DFT results

At the PBEsol on rescaled r2SCAN geometries level, an unsupported 0.75-nm-thick nanosheet with (101) faces, made of CuAl2 (I4/mcm) (12 atomic planes, both surfaces ending in Al 0.34 Å above the adjacent Cu plane as cut, ordered F overlayer adsorbed on the upper surface at a coverage of 4.3 atoms nm⁻²) (remark: not checked against measurements) shows an adsorption energy per F atom (against ½ F2, negative if bound, without zero-point energy) of -4.16 eV.